DFT results

bilayer of boron phosphide on WSSe (Se-W-S from the bottom) midway between AbA Bc and AbA Ca stacking, stacking notation starts at the bottom, capitals mark anions, common in-plane lattice imposed on the layers by rev-vdW-DF2 in Quantum ESPRESSO on VASP's geometries (remark: not checked against measurements; sensitive to the choice of valence shells) => stacking energy relative to AbA Bc 26.73 meV per unit cell